| crystal | system | functional | remark | result |
|---|---|---|---|---|
| amorphous InGaZnO4 | Ga atom (bonded to 4 O; 3.41 Å from the defect) at interstitial H (charge -1; as H on metal; nearest metals In at 1.9 Å, In at 2.0 Å, Ga at 3.2 Å, Ga at 3.3 Å and Ga at 3.4 Å) | r2SCAN meta-GGA | such values missed their lab check; a learned potential made the glass; usually not the lowest form at this charge; includes a lasting rearrangement of the glass | ⁷¹Ga NMR quadrupolar coupling parameter C_Q 22.8 MHz; quadrupolar asymmetry parameter η_Q 0.79 |
| amorphous Ga₂O₃ | Ga atom (bonded to 5 O; 2.62 Å from the defect) at interstitial H (charge +1; as a hydroxyl; nearest metals Ga at 2.5 Å, Ga at 2.6 Å, Ga at 2.6 Å, Ga at 3.2 Å and Ga at 3.3 Å) | HSE06 on r²SCAN geometries | such values missed their lab check; a learned potential made the glass | ⁷¹Ga NMR quadrupolar coupling parameter C_Q 21.1 MHz |
| amorphous oxide with a metal composition of In:Ga:Zn = 4:2:3 | Ga atom (bonded to 4 O; 3.61 Å from the defect) at interstitial H (charge -1; as H on metal; nearest metals In at 1.8 Å, In at 2.2 Å, Zn at 2.4 Å, In at 2.5 Å and In at 3.1 Å) | r2SCAN meta-GGA | such values missed their lab check; a learned potential made the glass; usually not the lowest form at this charge | ⁷¹Ga NMR quadrupolar coupling parameter C_Q 15.3 MHz; quadrupolar asymmetry parameter η_Q 0.81 |
| amorphous oxide with a metal composition of In:Ga:Zn = 1:1:2 | Ga atom (bonded to 4 O; 3.59 Å from the defect) at an O vacancy holding one H (charge -1; as H on metal; the missing O was bonded to 3 In and 1 Zn; nearest metals Zn at 1.9 Å, In at 2.2 Å, In at 2.6 Å, In at 3.1 Å and Zn at 3.7 Å) | r2SCAN meta-GGA | such values missed their lab check; a learned potential made the glass; metals trap two of the electrons, and in HSE06 such forms are almost never as stable as charge +1; includes a lasting rearrangement of the glass | ⁷¹Ga NMR quadrupolar coupling parameter C_Q -13.0 MHz; quadrupolar asymmetry parameter η_Q 0.61 |
| amorphous oxide with a metal composition of In:Ga:Zn = 2:1:1 | Ga atom (bonded to 5 O; 1.96 Å from the defect) at an O vacancy (charge +2; the missing O was bonded to 1 In, 1 Ga and 2 Zn; nearest metals Zn at 1.9 Å, Ga at 2.0 Å, In at 2.0 Å, Zn at 2.7 Å and Zn at 3.7 Å) | HSE06 on r²SCAN geometries | such values missed their lab check; a learned potential made the glass; includes a lasting rearrangement of the glass | ⁷¹Ga NMR quadrupolar coupling parameter C_Q 27.8 MHz |
| amorphous In-Ga-Zn oxide (In:Ga:Zn = 1:2:1) | Ga atom (bonded to 4 O; 2.69 Å from the defect) at interstitial H (charge -1; as a hydroxyl; nearest metals Zn at 2.4 Å, Ga at 2.5 Å, Zn at 2.6 Å, Ga at 2.7 Å and Zn at 2.7 Å) | LAK on r²SCAN geometries | such values missed their lab check; a learned potential made the glass; it may ionize in a larger cell; metals trap two of the electrons, and in HSE06 such forms are almost never as stable as charge +1 | ⁷¹Ga NMR quadrupolar coupling parameter C_Q -14.7 MHz |
| amorphous oxide with a metal composition of In:Ga:Zn = 3:2:1 | Ga atom (bonded to 4 O; 3.41 Å from the defect) at an O vacancy (charge 0; the missing O was bonded to 2 In and 1 Ga; nearest metals In at 1.8 Å, In at 2.3 Å, Ga at 2.6 Å, Ga at 3.0 Å and Ga at 3.3 Å) | LAK on r²SCAN geometries | such values missed their lab check; a learned potential made the glass; it may ionize in a larger cell; the sign means little, as η is near 1 | ⁷¹Ga NMR quadrupolar coupling parameter C_Q -9.2 MHz |
| amorphous oxide with a metal composition of In:Ga:Zn = 10:1:1 | Ga atom (bonded to 5 O; 3.44 Å from the defect) at interstitial H (charge +1; as a hydroxyl; nearest metals Zn at 2.2 Å, In at 2.5 Å, In at 2.6 Å, In at 2.7 Å and In at 2.9 Å) | LAK on r²SCAN geometries | such values missed their lab check; a learned potential made the glass | ⁷¹Ga NMR quadrupolar coupling parameter C_Q -11.9 MHz |
| amorphous oxide with a metal composition of In:Ga:Zn = 2:2:1 | Ga atom (bonded to 4 O; 3.86 Å from the defect) at interstitial H (charge -1; as a hydroxyl; nearest metals Ga at 2.4 Å, In at 2.6 Å, In at 2.7 Å, In at 3.2 Å and In at 3.2 Å) | r2SCAN meta-GGA | such values missed their lab check; a learned potential made the glass; metals trap two of the electrons, and in HSE06 such forms are almost never as stable as charge +1; includes a lasting rearrangement of the glass | ⁷¹Ga NMR quadrupolar coupling parameter C_Q -15.7 MHz; quadrupolar asymmetry parameter η_Q 0.54 |
| amorphous ternary oxide containing indium and gallium in a mole ratio of 1 to 5 | Ga atom (bonded to 5 O; 3.91 Å from the defect) at interstitial H (charge +1; as a hydroxyl; nearest metals Ga at 2.3 Å, Ga at 2.4 Å, Ga at 2.5 Å, In at 3.1 Å and In at 3.2 Å) | LAK on r²SCAN geometries | such values missed their lab check; a learned potential made the glass | ⁷¹Ga NMR quadrupolar coupling parameter C_Q -18.2 MHz |
| amorphous ternary oxide containing gallium and zinc in a mole ratio of 1 to 1 | Ga atom (bonded to 5 O; 2.44 Å from the defect) at interstitial H (charge -1; as H on metal; nearest metals Zn at 1.6 Å, Ga at 2.2 Å, Ga at 2.4 Å, Ga at 2.9 Å and Ga at 3.0 Å) | r2SCAN meta-GGA | such values missed their lab check; a learned potential made the glass; usually not the lowest form at this charge | ⁷¹Ga NMR quadrupolar coupling parameter C_Q 21.6 MHz; quadrupolar asymmetry parameter η_Q 0.49 |
| amorphous In-Ga-Zn oxide (In:Ga:Zn = 4:1:1) | Ga atom (neighbours O at 1.88, 1.90, 1.92 and 1.96 Å; H at 1.79 Å; nearest metal In at 3.11 Å; 1.79 Å from the defect) at an O vacancy holding one H (charge +1; as H on metal; the missing O was bonded to 2 In, 1 Ga and 1 Zn; nearest metals Ga at 2.0 Å, Zn at 2.2 Å, In at 2.4 Å, In at 2.6 Å and In at 2.8 Å) | r2SCAN meta-GGA | such values missed their lab check; a learned potential made the glass; the sign means little, as η is near 1 | ⁷¹Ga NMR quadrupolar coupling parameter C_Q -10.2 MHz; quadrupolar asymmetry parameter η_Q 0.99 |
| amorphous oxide with a metal composition of In:Ga:Zn = 1:3:2 | Ga atom (bonded to 4 O; 2.90 Å from the defect) at interstitial H (charge -1; as H on metal; nearest metals In at 1.8 Å, Zn at 2.0 Å, In at 2.8 Å, Ga at 2.9 Å and Zn at 3.2 Å) | HSE06 on r²SCAN geometries | such values missed their lab check; a learned potential made the glass; usually not the lowest form at this charge | ⁷¹Ga NMR quadrupolar coupling parameter C_Q 12.8 MHz |
| amorphous ternary oxide containing indium and gallium in a mole ratio of 1 to 2 | Ga atom (bonded to 4 O; to 5 O without the defect; 2.16 Å from the defect) at an O vacancy holding one H (charge +1; as H on metal; the missing O was bonded to 4 Ga; nearest metals Ga at 1.8 Å, Ga at 2.0 Å, Ga at 2.2 Å, Ga at 2.2 Å and Ga at 3.3 Å) | HSE06 on r²SCAN geometries | such values missed their lab check; a learned potential made the glass | ⁷¹Ga NMR quadrupolar coupling parameter C_Q 18.6 MHz |
| amorphous oxide with a metal composition of In:Ga:Zn = 3:1:1 | Ga atom (with a share of the trapped electrons; neighbours O at 1.91, 1.93, 2.06 and 2.23 Å; nearest metal In at 2.68 Å; 1.56 Å from the defect) at an O vacancy (charge 0; the missing O was bonded to 1 In and 2 Ga; nearest metals Ga at 1.6 Å, In at 1.7 Å, Ga at 2.4 Å, Zn at 2.6 Å and In at 3.4 Å) | r2SCAN meta-GGA | such values missed their lab check; a learned potential made the glass | ⁷¹Ga NMR quadrupolar coupling parameter C_Q 18.3 MHz; quadrupolar asymmetry parameter η_Q 0.12 |
| amorphous oxide with a metal composition of In:Ga:Zn = 3:1:2 | Ga atom (bonded to 4 O; 3.10 Å from the defect) at interstitial H (charge -1; as H on metal; nearest metals In at 1.8 Å, In at 2.1 Å, Zn at 2.6 Å, Ga at 3.1 Å and In at 3.2 Å) | LAK on r²SCAN geometries | such values missed their lab check; a learned potential made the glass; usually not the lowest form at this charge | ⁷¹Ga NMR quadrupolar coupling parameter C_Q 11.7 MHz |